First-principles data

| formula | symmetry | case | theory | surface energy [J m⁻²] |
|---|---|---|---|---|
| LaFeSi2 | Cmcm | (100)-oriented surface, 6.2 Å thin film | DFT-PBEsol | 1.77 |